First-principles data

Calculations on the (010) facet of N2TiZr2 (space group No. 12) (9.2 Å thick layer) with r²SCAN+SOC (remark: doubtful: it includes the strain energy of another functional's geometry) yield a surface energy σ of 1.70 J/m^2. With r²SCAN, we obtain for AlGa3Ru2 (space group No. 5) (remark: doubtful: two programs disagree under PBEsol) an alloy formation enthalpy from the Fddd parent compounds RuAl2 and RuGa2 of -3.818 meV per atom.